Pb2CdAs2 in Cmc21, +3% shear strain between [100] and [001]; PBE (remark: doubtful); me* 0.34 m_0
Al4PSbAs2 in I-4, (110) biaxial strain, ε∥ = +2.4%, ε⊥ = 0; r²SCAN (remark: doubtful); me* 0.22 m_0
ZnHgCd2S4 in P3m1; TPSS; me* 0.11 m_0
TiAlSnLaO6 in F-43m; PBE; me* 1.41 m_0
ZnMgO2 in Cm, ε_[010] = +1.2%, uniaxial; PBEsol; me* 0.26 m_0
SnMgO2, sheet; PBEsol; me* 0.76 m_0
cubic perovskite SnSrO3; PBEsol; me* 0.20 m_0
Zn4CdSe5 in I-4m2; PBEsol; me* 0.08 m_0